Within PET-OMAD-S (machine-learned potential), Cd2MgZn in Fm-3m, cubic is found to have a heat of formation of 0.00 eV atom⁻¹.
Au3Zn in P-6m2, hexagonal was studied in DFT-PBEsol, where its heat of formation equals -0.09 eV atom⁻¹.
Within optB88-vdW, Ag5Cu in P4/mmm is found to have a heat of formation of 0.03 eV atom⁻¹.
Within vdW-DF-cx, Ag3Cu2 in C2/m is found to have a heat of formation of 0.11 eV atom⁻¹.
Within DFT (r2SCAN), GeN4Sc2Zn in I-4, tetragonal is found to have a heat of formation of -1.05 eV atom⁻¹.
Within r2SCAN+SOC, HgPb4S3Se2 in I4mm, tetragonal (remark: doubtful: it includes the strain energy of another functional's geometry) is found to have a heat of formation of -0.46 eV atom⁻¹.
Within hybrid DFT (HSE06), AlSiTa in P3212, trigonal (remark: doubtful: it includes the strain energy of another functional's geometry) is found to have a heat of formation of -0.41 eV atom⁻¹.
Ba4Hf3TiO12 in Amm2 was studied in DFT (r2SCAN), where its heat of formation equals -3.59 eV atom⁻¹.
Within DFT-PBEsol, O7P2Te2 in C2/m, monoclinic is found to have a heat of formation of -1.12 eV atom⁻¹.
Within hybrid DFT (HSE06), Cu2S2Sr in P-3m1, trigonal is found to have a heat of formation of -1.11 eV atom⁻¹.
Within hybrid DFT (HSE06), AlNbTiW in P4mm, tetragonal (remark: doubtful: it includes the strain energy of another functional's geometry) is found to have a heat of formation of -0.27 eV atom⁻¹.
Cd4Mg2S5Se in Pmm2, orthorhombic was studied in BEEF-vdW, where its heat of formation equals -0.84 eV atom⁻¹.
Within DFT (r2SCAN), CaCu2SiS4 in I-42m is found to have a heat of formation of -1.02 eV atom⁻¹.
CaGeIn4O8 in R3m, rhombohedral was studied in DFT (LDA), where its heat of formation equals -1.91 eV atom⁻¹.
AlGaIn2Sb4 in I-4, tetragonal was studied in DFT-PBEsol, where its heat of formation equals -0.10 eV atom⁻¹.
Cd2Mg4Se5Te in P1, triclinic was studied in WC, where its heat of formation equals -0.96 eV atom⁻¹.
N5Nb2TiV2 in P3m1, trigonal was studied in r2SCAN+SOC, where its heat of formation equals -1.34 eV atom⁻¹.
SnTe5Zn4 in Imm2, orthorhombic was studied in DFT (r2SCAN), where its heat of formation equals -0.41 eV atom⁻¹.
CuCrSe2 in R3m was studied in r2SCAN+rVV10, where its heat of formation equals -0.58 eV atom⁻¹.
MgNiScZn in F-43m, cubic was studied in DFT (r2SCAN), where its heat of formation equals -0.29 eV atom⁻¹.
Within PBEsol+D3, AsK2Li4Sb in Pmm2, orthorhombic is found to have a heat of formation of -0.58 eV atom⁻¹.
Within PBEsol+D3(BJ), GaInO3 in Cmc21, orthorhombic (remark: doubtful: it relaxed to a cell whose proportions differ from the given one's by over 8%) is found to have a heat of formation of -1.74 eV atom⁻¹.
Within DFT-PBEsol, RhPt4Al5 in P4/m is found to have a heat of formation of -0.96 eV atom⁻¹.
CdKNaO2 in C2/m, monoclinic was studied in MACE-MPA-0 (machine-learned potential), where its heat of formation equals -1.27 eV atom⁻¹.
Within DFT-PBEsol, Co3GePtSi3 in R3, rhombohedral is found to have a heat of formation of -0.51 eV atom⁻¹.
LaNZn in P42/mmc, tetragonal was studied in BEEF-vdW, where its heat of formation equals -0.52 eV atom⁻¹.
Within DFT (r2SCAN), Ag3Tl2BiO6 in C2/m is found to have a heat of formation of -0.65 eV atom⁻¹.
Within r2SCAN+D3(BJ)-ATM, Ag5ScSr in I-4m2, tetragonal is found to have a heat of formation of -0.15 eV atom⁻¹.
Within MACE-MPA-0 (machine-learned potential), IrTa in Cmcm, orthorhombic is found to have a heat of formation of -0.58 eV atom⁻¹.
Within SCAN+rVV10, CuP2Te2Tl3 in P-4m2, tetragonal (remark: doubtful: it includes the strain energy of another functional's geometry) is found to have a heat of formation of 0.06 eV atom⁻¹.
Br5Rb2STa in I4mm, tetragonal was studied in hybrid DFT (HSE06), where its heat of formation equals -1.50 eV atom⁻¹.
Within BEEF-vdW, InSiTe4TlZn in I222, orthorhombic is found to have a heat of formation of -0.27 eV atom⁻¹.